Task: estimate the r2SCAN0+SOC result for Ba4SeS2Te (Pmmm) (uniaxially strained by +0.5% along [001]).
Answer: computed E_g 3.3 eV

Q: What does HSE12 give for Ti2AgAl3 (Cmmm) (+1.5% (010) biaxial strain)?
A: The computed E_g is 0.0 eV.

Task: estimate the LDA result for NiAu2Ga (Pmmm).
Answer: computed E_g 0.0 eV

Q: What does HSE06 give for ScInNb2O8 (P2)?
A: The computed E_g is 4.9 eV.

Q: What does LDA give for TiAl2 (Cmmm) (+2.25% shear deformation between [100] and [001])?
A: The computed E_g is 0.0 eV.

Q: What does HSE06 give for GaBr2I (P6_3/mmc) (-0.5% (11-20) biaxial strain)?
A: The computed E_g is 1.8 eV.

Task: estimate the RS-DDH+SOC result for AgTaCl6 (R-3) (+1.5% (0001) biaxial strain, out-of-plane dimension fixed).
Answer: computed E_g 4.2 eV

Task: estimate the BEEF-vdW result for Ti3Ir2Ga3 (P-62m) (in the unit cell of Ti3Co2Ga3).
Answer: computed E_g 0.0 eV

Task: estimate the HSE06 result for Ta2VC3 (P4/nmm) (in the unit cell of Ta2NbC3).
Answer: computed E_g 0.0 eV

Q: What does BEEF-vdW give for CaAuAs (P6_3mc)?
A: The computed E_g is 0.0 eV.

Q: What does AM05 give for AgAuO2 (Cmcm) (in the unit cell of NaAuO2)?
A: The computed E_g is 0.0 eV.

Q: What does PBEsol+DMFT give for Ca3Cu2O5 (Immm)?
A: The computed E_g is 0.0 eV.